In experiments on PbS (Fm-3m), the bulk modulus is 62 GPa (cubic, polycrystal, 293 K). According to PBEsol, B1 PbS has a compression modulus of 60 GPa.

According to PET-OMat-S (machine-learned potential), BaHfSb<sub>2</sub> (barium hafnium antimonide) in #139 has a compression modulus of 40 GPa.

At the PET-OMat-S (machine-learned potential) level, ordered AlTa<sub>0.5</sub>Nb<sub>0.5</sub>O<sub>4</sub> in #8 shows a compression modulus of 177 GPa.

At the SevenNet-0 (machine-learned potential) level, NiCuAl intermetallic in #156 shows a compression modulus of 128 GPa.

As measured, ScAlO3 (orthorhombic perovskite, Pnma) has a bulk modulus of 232 GPa (298 K). According to MACE-MPA-0+D3(BJ) (machine-learned potential), ScAlO<sub>3</sub> (scandium aluminum oxide) in #161 has a compression modulus of 183 GPa.

According to MACE-MPA-0 (machine-learned potential), Ta2NbP3 in Pmc21 has a compression modulus of 146 GPa.

Measurements on CsPbCl3 (Pm-3m) find a bulk modulus of 20.5 GPa (cubic perovskite, single crystal, 323 K, adiabatic, Hill average from single-crystal elastic constants, ultrasonic pulse). According to PBEsol, cubic CsPbCl<sub>3</sub> in #221 has a compression modulus of 25 GPa.

At the PET-OMAD-S (machine-learned potential) level, WMo3N4 in C2/m shows a compression modulus of 348 GPa.

According to SevenNet-0 (machine-learned potential), RuNi<sub>4</sub>Si<sub>10</sub> (ruthenium nickel silicide) in #166 has a compression modulus of 151 GPa.

At the MACE-MPA-0 (machine-learned potential) level, Mo<sub>9</sub>PtNiCu intermetallic in #99 shows a compression modulus of 250 GPa.

In experiments on PbTe (Fm-3m), the bulk modulus is 40.1 GPa. According to r2SCAN, altaite (PbTe) has a compression modulus of 44 GPa.

According to PBE, Sn<sub>2</sub>GeS<sub>3</sub> in #164 has a compression modulus of 57 GPa.